LDA predicts that FeRuBi2O6 [Pmm2] (+1% (100) biaxial strain) (remark: doubtful) has a N(E) within ~0.2 eV of E_F of 0.455 states/eV per atom, a spin polarization P close to the Fermi level of -48.94 % and a maximum local spin moment of 3.507 Bohr magnetons.
PBE gives Cd2AsH [P4/mmm] a N(E) within ~0.2 eV of E_F of 0.234 states/eV per atom, a mean magnitude of the group velocity on the Fermi surface of 7.757 10⁵ m/s, an isotropic shear modulus μ (Hill approximation) of 11.70 GPa, a VRH Young's modulus of 32.95 GPa, an elastic constant C11 of 73.37 GPa and an elastic constant C12 of 69.27 GPa.